{"compound": "bare tungsten(110)", "system": "tetrakis(dimethylamido)zirconium adsorbed on a full inhibitor layer of butanethiol (bound by BuSH → C4H9* + S* + ½ H2; 2.7 per nm²), less one molecule per cell,, 1.48 nm² cell", "method": "r2SCAN+rVV10", "remark": "not checked against measurements; its electronic state is in doubt", "molecular E_ads, negative for exothermic adsorption [eV]": -1.11}
{"compound": "(0001) surface of β-Si3N4 with 6.0 OH and 6.0 NH groups per square nanometre", "system": "bis(cyclopentadienyl)dimethylhafnium adsorbed, 1.50 nm² cell", "method": "HSE06-D3(BJ)//r2SCAN+rVV10", "remark": "not checked against measurements; the slab has a lower form", "molecular E_ads, negative for exothermic adsorption [eV]": -0.78}
{"compound": "SiOCH, modeled as methylated amorphous SiO2 with 2.8 Si-CH3 and 1.4 OH per nm²", "system": "dicarbonyl(methylcyclopentadienyl)(nitrosyl)molybdenum adsorbed, 1.45 nm² cell", "method": "r2SCAN+rVV10", "remark": "not checked against measurements; one patch of a glass that a learned potential made; the slab may have a lower form", "molecular E_ads, negative for exothermic adsorption [eV]": -0.83}
{"compound": "clean TiN(100)", "system": "MoCl5 adsorbed on a full inhibitor layer of thiophene (bound by thiophene → C4H3S* + ½ H2; 3.9 per nm²), 1.78 nm² cell", "method": "optB88-vdW//r2SCAN+rVV10", "remark": "not checked against measurements", "molecular E_ads, negative for exothermic adsorption [eV]": -2.46}